| compound | symmetry | functional | remark | ΔHf [eV/atom] |
|---|---|---|---|---|
| Hf2Si4TiZr | Pm | revTPSS | doubtful: it includes the strain energy of another functional's geometry | -0.95 |
| AlVW | P3m1 | GGA-PBEsol | - | -0.12 |
| As4Au4Y3 | Immm | PET-OMat-S (machine-learned potential) | - | -0.67 |
| Ge3Pd4Ti | I4/mmm | HSE | - | -0.52 |
| VCrMnGe | F-43m | RPA@PBEsol | doubtful: it includes the strain energy of another functional's geometry | -0.22 |
| Ni5Zn | R32 | HSE | doubtful: it includes the strain energy of another functional's geometry | -0.02 |
| Ni4SbSn | P4mm | SevenNet-l3i5 (machine-learned potential) | - | -0.18 |
| C3H5N3O8 | Cmc21 | LDA | doubtful: it includes the strain energy of another functional's geometry | -0.53 |
| ZnPb4S4Se | R3m | GGA-PBEsol | - | -0.50 |
| NiO6VY2 | R-3 | r²SCAN | doubtful | -2.98 |
| C10H6Ga2F4N4 | C2/m | r²SCAN+D3(BJ) | doubtful: it relaxed to a cell whose proportions differ from the given one's by over 8% | -0.40 |
| Ba2SnGeO6 | P4/mmm | optB86b-vdW | doubtful: it includes the strain energy of another functional's geometry | -2.43 |